Computed values

When the reaction Al(CH3)2(Cp)* → Al(CH3)(Cp)* + CH3* on Al-terminated θ-CuAl2(001) is calculated with r2SCAN+rVV10//rev-vdW-DF2 (remark: the same calculation in rev-vdW-DF2 missed its lab check; an adsorbate's ring lies on the surface, and has nearly left its metal), the activation energy from the adsorbed reactant is 0.21 eV.

When the reaction (EtCp)* → cyclo[C(CHCH3)CHCHCHCH]* + H* on Ni/Si-terminated NiSi(010) (axes b < a < c) is calculated with rev-vdW-DF2 (remark: this method missed its lab check), the activation energy from the adsorbed reactant is 0.74 eV.

We ran RPBE//rev-vdW-DF2 on the reaction N2H4* → 2 NH2* on Ru(0001) precovered with 1.3 hfac per nm² (1.59 nm² cell, hfac: hexafluoroacetylacetonate) and found that its activation energy from the adsorbed reactant is 0.58 eV and its Ea,rev (from separately adsorbed products) is 1.50 eV.

We ran rev-vdW-DF2 on the reaction Ni(acac)2* → Ni(CH3C(O)CC(CH3)O)(acac)* + H* on Al/Ni-terminated NiAl(110) precovered with 11.0 H per nm² (1.64 nm² cell, acac: acetylacetonate) (remark: this method missed its lab check on clean surfaces' barriers) and found that its activation energy from the adsorbed reactant is 2.28 eV, its transition-state energy referenced to the vapor-phase reactant is 0.57 eV and its difference in gas-referenced transition-state energy between the covered and clean surfaces (covered − clean) is 0.55 eV.

When Mo(PF3)6* dissociation into Mo(PF3)5* and PF3* on Mo(110) with 8.0 preadsorbed CO per nm² (1.75 nm² surface supercell) is calculated with RPBE//rev-vdW-DF2 (remark: the reactant is unbound in this method, so this means little), the activation energy from the adsorbed reactant is 1.52 eV.

We ran optB88-vdW//rev-vdW-DF2 on the surface reaction SiH2Cl2(a) → SiH2Cl(a) + Cl(a) on the Si termination of tetragonal WSi2(112) in the presence of 8.0 preadsorbed Cl atoms per nm² (1.24 nm² surface supercell) (remark: the same calculation in rev-vdW-DF2 missed its lab check on clean surfaces' barriers; the surface itself rearranges; the layer rearranges into a lower form than its reference; the layer has a lower arrangement that the search missed; the barrier may be too high, as the path starts above the reactants' lowest state; counts from the reactant's rearranged layer; the top may be too high, as its layer is in a higher form than the reactant's; may include a further rebuilding of the surface) and found that its activation energy from the adsorbed reactant is 2.25 eV.

We ran RPBE//rev-vdW-DF2 on the surface dissociation step SiH2OCH(CH3)2* + * → SiHOCH(CH3)2* + H* on Si/Ti-terminated Ti5Si3(0001) (remark: the program warned about an electronic state; the barrier may be too low, as DFT didn't follow the whole path) and found that its activation energy from the adsorbed reactant is 0.75 eV.

When the elementary step CCHCHCHCC* + * → CCCHCHCC* + H* on Rh(100) is calculated with r2SCAN+rVV10//rev-vdW-DF2 (remark: the same calculation in rev-vdW-DF2 missed its lab check), the activation energy from the adsorbed reactant is 0.38 eV.

We ran r2SCAN+rVV10//rev-vdW-DF2 on the reaction RuCp2* → Ru(cyclo[CCHCHCHCH])(Cp)* + H* on Al-terminated RuAl(100) precovered with 3.1 CH3CH(CH2)CH3 per nm² (1.61 nm² surface supercell) (remark: the same calculation in rev-vdW-DF2 missed its lab check on clean surfaces' barriers; the saddle has no imaginary mode on a rigid slab) and found that its activation energy from the adsorbed reactant is 1.35 eV, its transition-state energy referenced to the vapor-phase reactant is 0.64 eV and its difference in gas-referenced transition-state energy between the covered and clean surfaces (covered − clean) is 0.20 eV.

When AlH2(ads) → AlH(ads) + H(ads) on Al-terminated Ni2Al3(10-11) is calculated with optB88-vdW//rev-vdW-DF2 (remark: the same calculation in rev-vdW-DF2 missed its lab check), the activation energy from the adsorbed reactant is 0.22 eV.

We ran r2SCAN+rVV10//rev-vdW-DF2 on the reaction Al(N(CH3)2)2Br* → Al(N(CH3)2)2* + Br* on Al-terminated D023-ZrAl3(110) (remark: the same calculation in rev-vdW-DF2 missed its lab check) and found that its activation energy from the adsorbed reactant is 0.24 eV and its transition-state energy referenced to the vapor-phase reactant is -2.97 eV.

When the reaction Nb(Cp)* → Nb(cyclo[CCHCHCHCH])* + H* on Si-terminated NbSi2(10-12) precovered with 15.6 Si per nm² (1.53 nm² surface supercell) is calculated with r2SCAN+rVV10//rev-vdW-DF2 (remark: the same calculation in rev-vdW-DF2 missed its lab check on clean surfaces' barriers; the surface itself rearranges; the layer rearranges into a lower form than its reference; an adsorbed state may be short-lived; the layer has a lower arrangement that the search missed; the saddle has no imaginary mode on a rigid slab; counts from the reactant's rearranged layer; the layer is metastable; the barrier may be too low, as DFT didn't follow the whole path; the saddle is mainly another motion than the bond's breaking), the activation energy from the adsorbed reactant is 1.72 eV.

We ran RPBE//rev-vdW-DF2 on the reaction Ir(CH2CHCHCH2)(Cp)* → Ir(CH2CHCHCH2)* + (Cp)* on Ir(111) precovered with 7.4 O per nm² (1.61 nm² surface supercell) (remark: DFT didn't follow the whole path; the reactant is unbound in this method, so this means little) and found that its activation energy from the adsorbed reactant is 1.53 eV.

We ran rev-vdW-DF2 on the reaction Pt(CH3)3(Cp)* → Pt(CH2)(CH3)2(Cp)* + H* on Si-terminated PtSi(011) (axes b < a < c) precovered with 3.8 CH3 per nm² (1.58 nm² surface supercell) (remark: this method missed its lab check on clean surfaces' barriers) and found that its activation energy from the adsorbed reactant is 2.10 eV and its transition-state energy referenced to the vapor-phase reactant is 0.53 eV.

When Cl loss from adsorbed RhCl3 to give RhCl2* and Cl* on the Al/Rh termination of RhAl(110) after preadsorption of 4.9 C2H5/nm² (1.01 nm² surface supercell) is calculated with RPBE//rev-vdW-DF2 (remark: the layer rearranges into a higher form than its reference, and a lower one may exist; further bonds break past the saddle), the activation energy from the adsorbed reactant is 0.42 eV, the transition-state energy referenced to the vapor-phase reactant is -0.57 eV and the difference in gas-referenced transition-state energy between the covered and clean surfaces (covered − clean) is 2.39 eV.

When the reaction AlH(CH3)2* → AlH(CH3)* + CH3* on Al-terminated γ-TiAl(110) precovered with 8.8 Cl per nm² (1.37 nm² surface supercell) is calculated with rev-vdW-DF2 (remark: this method missed its lab check on clean surfaces' barriers; the surface itself rearranges; the layer rearranges into a lower form than its reference; it may split as it lands; the layer has a lower arrangement that the search missed; counts from the reactant's rearranged layer; the top may be too high, as its layer is in a higher form than the reactant's; the search may have missed a lower arrangement of the layer; may include a further rebuilding of the surface; the layer is metastable), the activation energy from the adsorbed reactant is 0.56 eV.